DFT results

Ca2Zn3Si in Fmmm; r²SCAN; Ca-3d N(EF) per eV per Ca atom 0.59; Zn-3d N(EF) per eV per Zn atom 0.008; Si-3p N(EF) per eV per Si atom 0.46
Ca3Ru4Ge4 in I-43m, no. 217; r²SCAN; Vzz at the Ca nucleus -5.91 ×10²¹ V/m²; ηQ(Ca) 0.00; magnitude of the Ca quadrupole coupling constant 5.83 MHz; highest NQR transition frequency for Ca 1.25 MHz; Vzz at the Ru nucleus -4.40 ×10²¹ V/m²; ηQ(Ru) 0.00
CoNi2Pt in P4/mmm, no. 123; r²SCAN; μ_Co 2.11 μB; μ_Ni 0.90 μB; μ_Pt 0.40 μB
Sc2GaSn3 in I41/amd, no. 141; r²SCAN; Sn 5s orbital occupancy per atom 1.4; occupied Sn 5s band centre relative to EF -7.23 eV; Sn 5p orbital occupancy per atom 2.7; occupied Sn 5p band centre relative to EF -2.87 eV
SrAu6Al3 in P1, no. 1; r²SCAN; dNN(Au–Al) 2.52 Å; dNN(Sr–Au) 3.06 Å
BaZn in Pm-3m; r²SCAN; ratio of absorption cross-section to particle volume for a small sphere suspended in water at wavelengths of 400 to 700 nm 38 μm²/μm³; ratio of absorption cross-section to particle volume for a small sphere suspended in water at wavelengths of 700 to 1350 nm 8.3 μm²/μm³
Ti2Ta2Mo in C2/m, no. 12; r²SCAN; average QTAIM atomic volume of Ti 11.8 Å3; average QTAIM atomic volume of Ta 20.7 Å3; average QTAIM atomic volume of Mo 20.4 Å3
Na3RhF6 in P21/c, no. 14; r²SCAN; E_f -2.58 eV atom⁻¹